Calculated properties

DFT-HSE06 predicts that an O vacancy with one H 3.0 Å away (charge 0; as H on metal; the missing O was bonded to 2 In and 2 Zn; the metals nearest to the vacant site are In at 1.8 Å, Zn at 2.1 Å, Zn at 2.1 Å, Zn at 2.5 Å and Zn at 3.4 Å) in amorphous In-Ga-Zn oxide (In:Ga:Zn = 2:1:3) (remark: not checked against measurements; a learned potential made the glass; the structure isn't a minimum in HSE06; a separate and much higher structure than the next lower charge's) has an E(q) − [E(q+1) + E(q−1)]/2 (positive means charge state q is never stable) of 2.77 eV. DFT-HSE06 predicts that an O vacancy holding one H (charge 0; as H on metal; the missing O was bonded to 1 In, 1 Ga and 2 Zn; nearest metals Ga at 2.0 Å, In at 2.1 Å, Zn at 2.1 Å, Ga at 2.9 Å and Zn at 3.3 Å) in a-InGaZnO4 (cooling rate 3 K/ps) (remark: not checked against measurements; a learned potential made the glass) has an E(q) − [E(q+1) + E(q−1)]/2 (positive means charge state q is never stable) of 1.84 eV.